Q: What does r2SCAN+rVV10 give for VPbBO5 (P3121)?
A: The net magnetic moment is 0.00 μB per atom.

Q: What does r2SCAN+rVV10 give for NpB6O12 (R-3) (remark: the magnetic order is undecided)?
A: The net magnetic moment is 0.05 μB per atom.

Q: What does r2SCAN meta-GGA give for Sr6Ge2V3O16 (I4/mmm) (remark: the magnetic order is undecided)?
A: The net magnetic moment is 0.11 μB per atom.

Task: estimate the r2SCAN+rVV10 result for BaSe2 (Pa-3).
Answer: net magnetic moment 0.00 μB per atom

Task: estimate the r2SCAN meta-GGA result for GaZn3Ni2 (P-3m1).
Answer: net magnetic moment 0.00 μB per atom

Task: estimate the r2SCAN meta-GGA result for LiSrGaN2 (P21/c).
Answer: net magnetic moment 0.00 μB per atom

Q: What does r2SCAN+rVV10 give for In4CdCaSe4S4 (F-43m)?
A: The net magnetic moment is 0.00 μB per atom.

Q: What does r2SCAN meta-GGA give for MoTaS3 (P21/m)?
A: The net magnetic moment is 0.00 μB per atom.